First-principles data

rutile titania (P4<sub>2</sub>/mnm), O vacancy (V<sub>O</sub>), charge 0, spin 1, about C1 symmetry, nucleus: Ti with 6 O at 1.98 to 2.05 Å, 5.45 Å from the atom with the most spin; PBEsol on HSE06 geometries (remark: hardly checked against measurements for such a metal; much of the isotropic part may be the PAW potential's error; the orbital term is left out, and may be large); isotropic ⁴⁷Ti hyperfine coupling a: 6.55 MHz